Calculated properties

gallium monosulfide, two-dimensional (2D) nanosheet
functional: revPBE+D3(BJ)
valence band maximum below the vacuum level: 6.04 eV

monoclinic GaAlCdS4 (space group P2), periodic 2/2 multilayer
functional: SevenNet-0 (machine-learned potential)
polycrystalline shear modulus in the Voigt-Reuss-Hill approximation: 19.66 GPa
VRH Young's modulus: 49.77 GPa
νH: 0.266
longitudinal wave speed cL in a polycrystal: 4.256 km/s
transverse sound velocity vt of the polycrystalline aggregate: 2.403 km/s
Debye characteristic temperature from elastic data: 277.8 K

monoclinic ordered KBr0.25Cl0.25I0.5 (space group Cm), periodic 1/1 multilayer
functional: DFT-LDA
ρ_calc: 3.171 g/cc
mean NN distance: 3.173 Å
cell parameter a: 15.22 Å
cell parameter along the b axis: 4.594 Å
lattice parameter c: 8.001 Å
cell angle beta (conventional cell): 100.3 deg

monoclinic NiCoPt2Fe2Mn2 (space group Pm), periodic 1/1 multilayer
functional: LAK
spin polarisation near the Fermi level: -38.88 %
largest local spin magnetic moment μ_spin: 3.602 μB

MgZnSi2O6 (space group Cm), 1 + 1 superlattice
functional: SevenNet-l3i5 (machine-learned potential)
formation energy from the elements: -2.31 eV per atom

WSTe, sheet
functional: PBE+D3(BJ)
formation energy from the elements: -0.33 eV per atom

ScGe2SbS5, two-dimensional (2D) nanosheet
functional: r²SCAN+rVV10
remark: doubtful
valence band maximum below the vacuum level: 6.52 eV

molybdenum(IV) selenide, two-dimensional (2D) nanosheet, bilayer, 180° twist, Se on top of Mo
functional: SevenNet-l3i5+D3(BJ) (machine-learned potential)
interlayer binding energy Eb of the two sheets: 0.523 J/m²

orthorhombic SbAsS2I2 (space group Pmc2_1), periodic 2/2 multilayer
functional: rev-vdW-DF2
remark: doubtful
mh* (harmonic average over directions): 1.624 m_0

BiSbSTe2, two-dimensional (2D) nanosheet
functional: optB88-vdW
electron affinity: 4.41 eV

trigonal ordered Hf0.5Zr0.5WC (space group P3m1), periodic 1/1 multilayer
functional: r²SCAN
mean density of states in a window of roughly ±0.4 eV centred on EF: 0.393 states/eV per atom

rhombohedral ordered Al0.5Ga0.5Sb0.25As0.75 (space group R3m)
functional: r²SCAN
computed E_gap: 0.16 eV

monoclinic GeZrO4 (space group Pc)
functional: GGA-PBE
remark: doubtful
electron band mass: 0.78 m_0

tetragonal ordered TiPtSi0.5Ge0.5 (space group P-4m2), periodic 1/1 multilayer
functional: DFT-LDA
computed E_gap: 0.86 eV

GeBiSbTe4, sheet
functional: rev-vdW-DF2
remark: doubtful
electron affinity: 5.01 eV

ordered AlSe0.5S0.5, two-dimensional (2D) nanosheet, two stacked monolayers, same orientation, selenium over hollow sites
functional: r²SCAN+D4
valence band maximum below the vacuum level: 6.06 eV